Calculated properties

Compound; Symmetry; Method; Result
Sc₄Si₃; Pnma, orthorhombic; r2SCAN meta-GGA; magnetic moment per atom 0.20 Bohr magnetons per atom
FeLa₂S₄; P2₁/c, monoclinic; r2SCAN+rVV10; formation energy per atom -1.90 eV per atom